First-principles data

When Ge2H6 adsorbed on dried a-SiO2 with strained, exposed Si sites and 1.4 free OH/nm² (supercell area 1.45 nm², p_gas = 10 Pa) is calculated with transition-state theory on rev-vdW-DF2//r2SCAN+rVV10 (remark: not checked against measurements; one patch of a glass that a learned potential made; the slab has a lower form), the log₁₀ of the equilibrium fractional surface coverage of the undissociated molecule at 250 °C, reactions excluded is -8.2.